Computed values

PdNi3Sn4 (Pm) was studied in DFT-LDA, where its cell volume per atom equals 16.5 Å3/atom.